Within HSE06, triclinic AsGaIn2PSb (#1) is found to have an energy relative to the composition-weighted average of In2GaAs2Sb and In2GaP2Sb in their Cm forms of -4.410 meV per atom.